* amorphous ternary oxide containing gallium and zinc in a mole ratio of 1 to 2, O atom (of a hydroxyl; neighbours Ga at 1.90 Å (which has 4 O), Zn at 2.04 Å (4 O), Zn at 2.26 Å (5 O); H at 1.011 Å; 1.01 Å from the defect) at interstitial H (charge +1; as a hydroxyl; nearest metals Zn at 2.3 Å, Zn at 2.5 Å, Ga at 2.6 Å, Zn at 2.8 Å and Zn at 2.9 Å), 1 eV smearing, energy calibration from the experimental ZnO peak position: LAK with a full core hole on r²SCAN geometries (remark: not checked against measurements; a learned potential made the glass) oxygen K-edge photoabsorption cross section at peak 1 of 2 0.84 Mb, X-ray absorption cross-section σ at the 2nd of 2 O K-edge peaks 1.05 Mb
* a-InGaZnO (In:Ga:Zn = 3:1:2), mean spectrum of 56 random O atoms, pristine, broadened by 1 eV, energies aligned to the experimental peak of ZnO: LAK with a full core hole on r²SCAN geometries (remark: not checked against measurements; a learned potential made the glass) maximum cross section σ_max of the sole O K-edge absorption peak 0.89 Mb
* a-InGaZnO (In:Ga:Zn = 3:1:1), O atom (neighbours Ga at 1.85 Å (which has 5 O), Ga at 1.95 Å (6 O), In at 2.16 Å (5 O)), quenched, defect-free, sample ID 8, 1 eV broadening applied, energy calibrant: measured ZnO peak: r²SCAN with half a core hole (remark: not checked against measurements; a learned potential made the glass) oxygen K-edge photoabsorption cross section at peak 1 of 4 1.09 Mb, X-ray absorption cross-section σ at the 2nd of 4 O K-edge peaks 0.94 Mb, O K-edge absorption cross section at the 3rd of 4 peaks 0.77 Mb, cross section at the 4th of 4 maxima in the O K-edge XANES 0.83 Mb
* amorphous In-Zn oxide (In:Zn = 1:1), O atom (neighbours Zn at 2.03 Å (which has 4 O), In at 2.10 Å (5 O), Zn at 2.10 Å (4 O), In at 2.20 Å (5 O)), defect-free, quenched sample 7, 1 eV broadening, energy scale calibrated to ZnO's measured peak: r²SCAN with a full core hole (remark: not checked against measurements; a learned potential made the glass) oxygen K-edge photoabsorption cross section at peak 1 of 4 0.93 Mb, X-ray absorption cross-section σ at the 2nd of 4 O K-edge peaks 0.84 Mb, O K-edge absorption cross section at the 3rd of 4 peaks 0.56 Mb, cross section at the 4th of 4 maxima in the O K-edge XANES 0.49 Mb